Computed values

At the PW6B95-D3(BJ)//ωB97X-D3(BJ) level, the gas-phase reaction Hf(MeCp)2(CH3)2 + Si(O)(OSiH3)2 → Hf(OSi(OSiH3)2(cyclo[C(CH3)CHCHCHCH]))(MeCp)(CH3)2 (second reactant: a molecular model of a silanone, which is an Si=O; surface modeled: silica) (remark: not checked against measurements; a lower saddle may exist) shows an activation enthalpy at 298 K relative to the separated reactants on the singlet surface of -2.1 kJ mol⁻¹. According to HSE06-D3(BJ)//r2SCAN+rVV10 with a ωB97M-V cluster correction, the etch step (*N)2(*NH)SiCl + HCl(g) + H2O(g) → (*N)(*NH)SiCl2 + *NH + H2O(g) (HCl breaking the Si-N back bond (to *N), with H2O as the proton's relay) on β-Si3N4(0001) with NH2 and NH coverages of 6.0 and 6.0 nm⁻² (computational cell spanning 1.50 nm² in the surface plane) (remark: not checked against measurements; a better way to the gas may need less) has a desorption energy E_des of the volatile product of 0.46 eV. According to HSE06 ΔSCF on r2SCAN+rVV10 geometries, an O atom (bonded to Mo) of intact adsorbed MoOCl4 on clean monoclinic HfO2(-111) surface (areal coverage of 0.76 per square nanometer) (remark: its lab check passed, but had no case like this; less sure, as electrons probably drifted into a level that the hole pulls down) has an O 1s binding energy (referenced to the vacuum level of the adsorbate-free surface, calibrated to one measured line) of 536.97 eV and a binding energy offset of the oxygen 1s photoemission peak from the substrate's own peak of 1.48 eV. According to ωB97M-V/SMD//B3LYP-D4, the intermediate in the aqueous cleavage of the Si-O bond of Si(OH)2-O in the ring Si(OH)2O(SiH2O)2 (a cluster model of strained SiO2) by H2PO4⁻ (3 further explicit waters, etchant at 1 mol/L, associative path; at this point: adduct) has a WBI of the Si–O bond to the leaving group of 0.66, a partial charge on the central Si from IAO population analysis of 1.86 e and an IAO-derived partial atomic charge on the O being displaced of -1.02 e. At the r2SCAN-D4//ωB97X-D3(BJ) level, the gas-phase dissociation MgCp(tBu) → MgCp + tBu (remark: not checked against measurements) shows a bond dissociation energy at 0 K of 1.75 eV. At the HSE06-D3(BJ)//r2SCAN+rVV10 with a ωB97M-V cluster correction level, the etch step (*O)SiF3 + HF(g) + iPrOH(g) → *OH + CH3(CH(CH3)(OH))(g) + SiF4(g) (HF breaking the last Si-O back bond, with iPrOH as the proton's relay; once the site has reacted with 2 HF) on amorphous SiO2 surface bearing 4.1 OH per square nanometer (at the silicon atom originally bound to fluorine at 1.56, 1.57 and 1.57 Å and to oxygen at 1.60 Å, with the 1.60 Å bond being cleaved, 1.45 nm² slab model) (remark: not checked against measurements; one patch of a glass that a learned potential made; one site of one small amorphous model; the surface is metastable, as it has a lower form) shows a ΔE_ads of the co-adsorbed reactant pair (negative if favorable) of -1.28 eV, an E(separated products) − E(separated reactants) of -0.16 eV, a final-state energy relative to the separated reactants (products still adsorbed) of -0.75 eV and a combined desorption energy of the two volatile products of 0.59 eV. According to rev-vdW-DF2, the transition state for O penetration into the Ti(0001) surface (1.9 × 10¹⁴ O atoms/cm², between the preferred subsurface site in the top 2.15 Å and the preferred site 2.15–4.3 Å deep) (remark: magnetic, but relaxed without spin) has a maximum host-atom displacement of 0.54 Å and an energy cost of distorting the host lattice of 1.00 eV. At the optB88-vdW//rev-vdW-DF2 level, *SiH3N(CH3)2 → *N(CH3)2 + *SiH3 on CoSi(100) (Co/Si-terminated, Si precoverage 13.7 nm⁻²) (1.17 nm² of surface per periodic cell) (remark: the same calculation in rev-vdW-DF2 missed its lab check on clean surfaces' barriers; it binds differently on the clean surface) shows a ΔE_a,app (covered − clean), with gas-phase reference states of 0.41 eV. At the r2SCAN meta-GGA level, an In atom (bonded to 6 O at 2.14 to 2.32 Å) in amorphous ternary oxide containing indium and gallium in a mole ratio of 3 to 1 (sample 6, generated by quenching, no defect introduced) (remark: such values missed their lab check, which had only other elements; a learned potential made the glass) shows a C_Q (e²qQ/h) of ¹¹⁵In of 127 MHz and an asymmetry η_Q of the quadrupole coupling tensor of 0.18. According to ωB97X-D3(BJ), the gas-phase protolysis PtH2F4 + H2 → PtH3F3 + HF (remark: a species has a lower, rearranged form) has a length of the new platinum–hydrogen bond in the first reaction product of 1.55 Å, a Mayer bond order (MBO) of the newly formed Pt–H bond in the first product of 0.85 and a q_Hirshfeld(Pt) in product 1 of 0.66 e. According to DD-r2SCAN, the O(N)–V(N) pair in hexagonal GaN (total magnetization (μB): 0 for q = +2, 1 for q = +1, metastable minimum for q = +2) (remark: the pair isn't bound at some charges) has a (2+/+) level relative to the valence band maximum of 2.64 eV and a (2+/+) level's depth below the conduction band minimum of 1.05 eV. At the PBEsol on r2SCAN geometries level, an added Y atom in a-TiN (geometry-optimized from the largest cavities, site average) (remark: the same calculation in r2SCAN missed its lab check; a learned potential made the glass; single hops understate the barrier to diffusion) shows a lowest barrier for a single hop of 2.20 eV. At the PBEsol on HSE06 geometries level, interstitial H (charge 0; spin moment 1 μB; 0.6 Å into the amorphous SiO2 from the interface; nearest its centre are H at 0.0 Å, Si at 1.5 Å and O at 2.5 Å) in a stack of SiO2 on Si0.75Ge0.25(001) biaxially strained to the Si lattice constant (remark: atoms' shifts narrowly missed their lab check; one small model of the interface; the alloy is an ordered stand-in; includes a wider rearrangement of the stack) shows an initial-state contribution to the defect-induced Si 2p binding-energy shift of an atom 1.5 Å from the defect's center of -0.18 eV, a defect-induced chemical shift of the oxygen 1s binding energy (initial state, one atom, lower-valued of 2 environments at 2.5 Å from the defect centre) of 0.02 eV, a defect-induced O 1s core-level binding energy shift (initial-state approximation, single atom at 2.5 Å from the defect centre, higher-valued of 2 groups there) of 0.42 eV, an initial-state contribution to the defect-induced O 1s binding-energy shift of an atom 2.7 Å from the defect's center of 0.05 eV, a defect-induced chemical shift of the oxygen 1s binding energy (initial state, one atom, lower-valued of 2 environments at 2.8 Å from the defect centre) of 0.06 eV and a defect-induced O 1s core-level binding energy shift (initial-state approximation, single atom at 2.8 Å from the defect centre, higher-valued of 2 groups there) of 0.12 eV. At the PBEsol on HSE06 geometries level, the Al(Si)–N(O) pair in zircon-type HfSiO4 (charge +1, spin 1/2, about C1 symmetry, nucleus: Hf with 8 O at 2.04 to 2.42 Å, 3.32 Å from the atom with the most spin) (remark: this charge is never the stable one) shows a Voronoi atomic spin population ρ of 0.006 electrons. At the ωB97M-V//ωB97X-D3(BJ) level, the gas-phase ion-pair formation e⁻ + RuH(iPr-amd)(CO)2 → Ru(iPr-amd)(CO)2⁺ + H⁻ + e⁻ (iPr-amd: N,N'-diisopropylacetamidinato) (remark: not checked against measurements; a ground state's spin is unsure) shows a thermodynamic threshold energy at 0 K of 8.95 eV. According to HISS, fluorine interstitial near the heterointerface of an amorphous HfO2 film on amorphous InGaZn4O7 (within amorphous InGaZn4O7, 0.4 Å off interface 2, attached to 2 Hf in charge state q = +1, to 1 Hf in charge state q = -1) (remark: one site in one model; includes a wider rearrangement of the stack; involves a charge at which the stack's own anions bond to each other; the defect moves or rebonds away from this site; not converged with the cell's size; its depth differs with its charge; the same calculation in HSE06 missed its lab check) has an effective Hubbard correlation energy U of the defect at charge 0 of -1.85 eV. At the HSE06 on r2SCAN geometries level, an O atom (bonded to 1 In, 1 Ga and 1 Zn; 3.17 Å from the defect) at an O vacancy holding two H (charge 0; as two H on metals; the missing O was bonded to 2 In and 2 Zn; nearest metals In at 2.0 Å, Zn at 2.0 Å, Zn at 2.2 Å, In at 2.7 Å and Ga at 3.3 Å) in amorphous InGaZnO4 (cooled at 3 K/ps) (remark: such values missed their lab check; a learned potential made the glass) shows a nuclear quadrupole coupling constant C_Q of ¹⁷O of 5.40 MHz. At the HSE06 on r2SCAN+rVV10 geometries level, wz-AlN:Ca,Hf with 8.33% Ca and 8.33% Hf as percentages of all cation sites ((0001) film, in-plane biaxial strain -3%, a single quasi-random Al40Ca4Hf4N48 configuration, best (lowest) unconstrained path found for reversing P in 48 f.u.) shows a calculated energy band gap (at the transition state) of 3.30 eV. At the r2SCAN meta-GGA level, an O atom (bonded to 3 In; 2.87 Å from the defect) at an O vacancy (charge +2; the missing O was bonded to 3 In and 1 Ga; nearest metals In at 2.4 Å, In at 2.5 Å, Ga at 2.6 Å, In at 2.8 Å and Zn at 3.4 Å) in amorphous indium gallium zinc oxide with an atomic ratio of In:Ga:Zn = 5:1:6 (remark: not checked against measurements; a learned potential made the glass; without the cell's charged background, about 0.2 eV higher per unit of positive charge; with the core hole its sign may differ) shows an initial-state O 1s core-level shift (CLS) from the mean O binding energy in the defect-free film of -0.22 eV and an initial-state O 1s core-level binding energy shift relative to the same atom in the defect-free structure of 0.40 eV. At the RPBE on r2SCAN geometries level, substitutional Ag on the Ti site in amorphous TiN (mean value over the sites sampled) (remark: not checked against measurements; a learned potential made the glass; only 2 sites gave a value; sites were chosen for an easy hop of the host's atom) shows a binding energy of the solute–V_Ti pair at neighbouring sites (positive = bound) of -0.35 eV. According to a mean-field microkinetic model on rev-vdW-DF2 (worse than guessing on published processes), thermal ALD of Mo5Si3 on Si-terminated Mo5Si3(110) from MoOCl4, then Si2Cl6, then H2 (doses: 10 Pa for 2 s then 100 Pa for 10 s then 100 Pa for 10 s, with 5 s purges) (remark: this model missed its lab check; some by-products' volatility is assumed; saturation is unsure, as dense layers rebuild the surface; no growth of Mo5Si3, with solid SiO2 favoured; that may be false, as this functional puts deposition too far uphill) has a net Mo deposition per ALD cycle at 100 °C of 0.00 atoms/nm², a net Si deposition per ALD cycle at 100 °C of 0.00 atoms/nm², a net Mo deposition per ALD cycle at 200 °C of 0.00 atoms/nm², a net Si deposition per ALD cycle at 200 °C of 0.00 atoms/nm², a net Mo deposition per ALD cycle at 300 °C of 0.00 atoms/nm² and a net Si deposition per ALD cycle at 300 °C of 0.00 atoms/nm². According to rev-vdW-DF2, Rh(C2H4)2(acac) adsorbed on Rh(111) precovered with 11.4 Al per nm² (1.57 nm² cell, acac: acetylacetonate) (remark: the surface itself rearranges; it may split as it lands; the layer has a lower arrangement that the search missed; the search may have missed a lower arrangement of the layer) has a net charge of the adsorbed species by Bader analysis of -4.73 e, a change in surface work function after adsorption of -0.72 eV and a highest-frequency harmonic mode of the adsorbate of 3074 cm⁻¹. According to BEEF-vdW on rev-vdW-DF2 geometries, an ordered monolayer of the phosphonic acid C18H39O3P (R-PO(OH)2 → RPO3H* + H*, R = octadecyl, H* on a surface anion) on bare RuO2(110) surface (2.55 molecules/nm², 1 per cell) (remark: not checked against measurements; r2SCAN+rVV10's magnetism here may be an artefact; without spin, though the layer may be magnetic) has a per-molecule reaction energy ΔE_r (from the uncoated surface and gaseous reactant, ΔE_r < 0 favorable) of -4.13 eV. At the DFT-LDA level, an antiparallel bilayer of CdI2-type ZnCl2 sliding from AbC AcB to AbC BaC stacking (stacking notation starts at the bottom, capitals mark anions) (remark: not checked against measurements) shows an E_DW (shear wall, FK model) of 0.383 eV/nm, an E_DW (tensile wall, FK model) of 0.674 eV/nm and a tensile domain-wall width w from the Frenkel-Kontorova (FK) model of 6.21 nm. At the rev-vdW-DF2 level, conversion of adsorbed Mo((CH3)3CN)2(N(CH3)2)2 into Mo((CH3)3CN)2(CH3NCH2)(N(CH3)2)* plus adsorbed H on Mo(110), CO precoverage 9.1 nm⁻² (1.75 nm² of surface per periodic cell) shows a d_TS(C-H), breaking bond of 1.57 Å, a TS imaginary mode frequency with a frozen slab (absolute value) of 503 cm⁻¹, a q_ads(TS), net Bader charge of 0.42 e and a zero-point vibrational energy correction to the forward reaction barrier of -0.12 eV. At the PBEsol ΔSCF on r2SCAN+rVV10 geometries level, a C atom (bonded to 3 H and C; one of 2 alike) of intact adsorbed acetylacetone (enol) on pristine Cu(100) (areal coverage of 0.99 per square nanometer) (remark: not checked against measurements) shows a core-level C 1s binding-energy shift (relative to C bonded to 3 H and C in gaseous Hacac, a mean over 2 such atoms, after adding the adsorbate-free surface's work function) of -1.74 eV. According to DFT (PBEsol), the band of the bend of CH bonded to two C and Ru (mixed with the C-C stretch of CH bonded to two C and Ru; the 4th highest in wavenumber of 6 such; 2 modes per cell) at the reacting site after the step RuCp2 → Ru(C5H5)* + C5H5* on bare Ir(111) surface (cell covering 1.0 square nanometres) (remark: not checked against measurements; the product may have lower forms) has an IR band intensity per simulation cell (electric field along the surface normal) of 0.0 km/mol. According to HSE06 hybrid DFT, Pd on Zr's site in monoclinic ZrO2 (P21/c) (charge -1, spin 1/2, about C1 symmetry, nucleus: O with 2 Zr at 2.00 to 2.08 Å and 1 Pd at 2.24 Å, 2.24 Å from the atom with the most spin) has a ¹⁷O principal hyperfine coupling constant (smallest in magnitude) of -68.6 MHz, a ¹⁷O A-tensor eigenvalue of intermediate magnitude of -69.4 MHz, a largest-magnitude principal value of the ¹⁷O hyperfine tensor of -128 MHz and a core spin-polarisation contribution to A_iso(¹⁷O) of 15.9 MHz. According to PBEsol on r2SCAN+rVV10 geometries, a free-standing (100) film of 6 cation layers cut from non-polar orthorhombic (Pbcn) Hf0.5Zr0.5O2 (indexed on a 4.9 × 5.7 × 5.2 Å cell, Hf and Zr in alternate planes, with 2 H2O taken up on each face per 30 Å² cell) (remark: the same calculation in r2SCAN+rVV10 missed its lab check; the bare film is only metastable) has an adsorption energy per H2O relative to the bare film (negative if favorable) of -1.822 eV. According to rev-vdW-DF2 on r2SCAN+rVV10 geometries, the reaction Si-O + H2O → Si-OH + H-O of one molecule with one Si-O bond in TiSi2O6 in the amorphous state (for one 1.66 Å Si–O bond chosen for a low-energy transition state, attacked Si bonded to 4 O, leaving O bonded to 1 Si and 1 Ti with a bond angle of 142°) (remark: the same calculation in r2SCAN+rVV10 missed its lab check on reaction energies; a learned potential made the glass; other bonds change too; the search is unsure in glasses with a metal; counted from a lower form of the glass) has an energy of the product minus that of the free molecule plus the empty glass of -0.48 eV. At the r2SCAN meta-GGA level, an O atom (bonded to 2 In, 1 Ga and 1 Zn; 3.36 Å from the defect) at interstitial H (charge -1; as H on metal; nearest metals In at 1.8 Å, Ga at 1.9 Å, In at 2.5 Å, Zn at 2.6 Å and In at 3.2 Å) in amorphous indium gallium zinc oxide with an atomic ratio of In:Ga:Zn = 2:3:1 (remark: not checked against measurements; a learned potential made the glass; usually not the lowest form at this charge; without the cell's charged background, about 0.2 eV higher per unit of positive charge; with the core hole its sign may differ) shows an initial-state O 1s core-level shift (CLS) from the mean O binding energy in the defect-free film of 0.78 eV and an initial-state O 1s core-level binding energy shift relative to the same atom in the defect-free structure of 0.31 eV. At the r2SCAN meta-GGA level, an ordered alloy with Hf substituting for 1 of 16 Ru atoms in Ru (P63/mmc, hexagonal) (charge-neutral Ru15Hf cell with P-6m2 symmetry, under [0001] uniaxial tensile stress, remaining stresses zero) (remark: run without spin, though a magnetic state lies lower at the highest stress) shows a volume strain ε_V in tension at ε = 1% of 0.5 %, a volume strain ε_V in tension at ε = 2.5% of 1.3 %, a volume strain ε_V in tension at ε = 5% of 2.8 %, a volume strain ε_V in tension at ε = 7.5% of 4.3 %, a volume strain ε_V in tension at ε = 10% of 5.8 % and a volume strain ε_V in tension at ε = 12.5% of 7.2 %.